First-principles data

tetragonal ordered In0.125Ga0.875Sb (P-4m2), large pair separation by PBE => shortest In–In distance 6.284 Å